Crystal & System & Theory & Remark & Result \\
\hline
tBuCOOH adsorbed on α-cristobalite SiO2(101) with 2.4 OSiMe3 and 2.4 OH per nm² & 0.61 intact molecules per nm² & HSE06-D3//r2SCAN+rVV10 & not checked against measurements; one of several forms of this termination; at best metastable, as a reacted form is lower in r2SCAN+rVV10 & adsorption energy (negative if bound) -0.72 eV \\
otherwise clean buckled-dimer Si(100)-p(2×2) slab with adsorbed atomic H & surface coverage 0.85 /nm² & HSE06-D3//r2SCAN+rVV10 & the same calculation in r2SCAN+rVV10 missed its lab check & adsorption energy (negative if bound) -3.16 eV; adsorption energy (against half a free H2 molecule) -0.89 eV \\